Calculated properties

Within r2SCAN + transition-state theory with r2SCAN vibrations, an adsorbed Rh atom on Al-terminated RhAl(210) (CsCl type) (unreconstructed surface, lowest-energy termination) (remark: this method missed its lab check on pure metals' adatoms; a lower path may exist; uses lower magnetic states in which it wasn't relaxed) is found to have a log₁₀(D_⊥ / cm² s⁻¹) of the defect at 300 °C, perpendicular to [001] of -23.0, a log10 of the mass-transfer surface diffusivity δ_s·D_s in cm^3/s across [001] at 100 °C, stoichiometric composition of -50.5, a log10 of the mass-transfer surface diffusivity δ_s·D_s in cm^3/s across [001] at 300 °C, stoichiometric composition of -35.7 and a log10 of the mass-transfer surface diffusivity δ_s·D_s in cm^3/s across [001] at 400 °C, stoichiometric composition of -31.6.
A C atom (in C2H4O; bonded to 3 H and C) of reacted MeCHO (turned into C3H7O (with CH3 from the slab, on Si)) on amorphous SiO2 surface at a coverage of 4.1 Si-CH3 groups per nm² (adsorption density 0.69 nm⁻²) was studied in PBEsol ΔSCF on r2SCAN+rVV10 geometries (remark: its lab check passed, but had no case like this; one small patch, and a learned potential made the glass; other products may be lower), where its C 1s BE (vs. E_vac of the adsorbate-free surface, one-point calibration to experiment) equals 289.58 eV.
The reaction BCl3(g) + H* → BCl2* + HCl(g) (exchange with a surface group; the two bonds swap partners) at a surface Si atom on (111)-oriented Si surface capped with H atoms (A_cell = 1.15 nm²) was studied in rev-vdW-DF2//r2SCAN+rVV10 (remark: not checked against measurements), where its activation energy E_a measured from the adsorbed state equals 1.46 eV, its E(TS) − E(separated reactants) equals 1.18 eV, its E_a,rev (from adsorbed products) equals 0.80 eV and its overall energy barrier including desorption (largest rise from any state to a subsequent one) equals 1.46 eV.
A Zn atom (bonded to 6 O; 3.65 Å from the defect) at interstitial H (charge -1; as H on metal; nearest metals Zn at 1.7 Å, In at 1.9 Å, Zn at 2.6 Å, Ga at 2.8 Å and Ga at 3.0 Å) in amorphous InGaZnO4 (cooled at 270 K/ps) was studied in HSE06 on r2SCAN geometries (remark: such values missed their lab check; a learned potential made the glass; usually not the lowest form at this charge), where its C_Q(⁶⁷Zn) equals -23.9 MHz.
the reaction Ru(EtCp)2(g) + 14 HCOOH(g) → Ru(s) + 28 CO(g) + 23 H2(g) was studied in r2SCAN+rVV10//rev-vdW-DF2 (remark: this method missed its lab check, putting depositions too far uphill), where its reaction energy without zero-point or thermal corrections equals 38.58 eV, its free energy of reaction, ΔG_r, at 200 °C and a partial pressure of 1 bar for each gas equals 8.63 eV, its free energy of reaction, ΔG_r, at 300 °C and a partial pressure of 1 bar for each gas equals 3.64 eV and its free energy of reaction, ΔG_r, at 400 °C and a partial pressure of 1 bar for each gas equals -1.38 eV.
Within optB88-vdW//r2SCAN+rVV10, SiH4 adsorbed on non-crystalline Al2O3 with 7.2 surface OH groups per square nanometer (in-plane cell area 1.11 nm²) (remark: not checked against measurements; includes a surface proton's move; one patch of a glass that a learned potential made; the slab has a lower form) is found to have an energy change on adsorption of the intact molecule (negative if bound) of -0.48 eV.
An O atom (in C4H10AlO; bonded to C and Al, and to Mo of the surface) of reacted AlMe2(OiPr) (split into C4H10AlO (on Mo and O) and CH3 (on Mo)) on O-covered Mo(110) (0.50 ML, threefold sites, 2×1) (adsorption density 0.89 nm⁻²) was studied in r2SCAN ΔSCF on r2SCAN+rVV10 geometries (remark: not checked against measurements; other products may be lower), where its core-level O 1s binding-energy shift (relative to O bonded to C and Al in gaseous AlMe2(OiPr), after adding the adsorbate-free surface's work function) equals -0.01 eV, its initial-state part of the O 1s shift (relative to O bonded to C and Al in gaseous AlMe2(OiPr), after adding the adsorbate-free surface's work function) equals 2.42 eV and its final-state (screening) part of the O 1s shift (relative to O bonded to C and Al in gaseous AlMe2(OiPr), after adding the adsorbate-free surface's work function) equals -2.43 eV.
the copper (111) surface with adsorbed C2H5 (slab cell with a surface area of 0.9 nm²) was studied in rev-vdW-DF2, where its work function Φ at 7.8 nm⁻² equals 3.97 eV, its mean Bader partial charge summed over each adsorbate, at 7.8 adsorbates per square nanometer equals -0.27 e, its work function Φ at 8.9 nm⁻² equals 4.17 eV, its mean Bader partial charge summed over each adsorbate, at 8.9 adsorbates per square nanometer equals -0.25 e, its work function Φ at 10.0 nm⁻² equals 4.05 eV and its mean Bader partial charge summed over each adsorbate, at 10.0 adsorbates per square nanometer equals -0.27 e.
Within r2SCAN+rVV10, SiF2 adsorbed on hydroxylated monoclinic HfO2(-111), with 2.3 terminal OH and 2.3 bridging OH per nm² (coverage 0.76 per nm², intact) is found to have a surface deformation energy of 1.05 eV, an adsorbate contribution to the deformation energy of 0.11 eV, an interaction energy between the deformed adsorbate and the deformed surface of -3.40 eV, an E_c^nl contribution to E_ads of -0.25 eV, a change in zero-point energy upon adsorption of 0.07 eV and a top harmonic vibrational wavenumber of the adsorbate of 841 cm⁻¹.
the reaction Ir(CH2CHCH2)(CO)* → Ir(CH2CHCH2)* + CO* on Ir(111) was studied in harmonic transition-state theory on RPBE//rev-vdW-DF2, where its log10(k_f/s⁻¹) at 200 °C equals 10.9, its log10(k_f/s⁻¹) at 300 °C equals 11.2, its log10(k_f/s⁻¹) at 400 °C equals 11.4 and its 300 °C reverse rate constant per site at unit coverages, log10(k/s⁻¹) equals 7.7.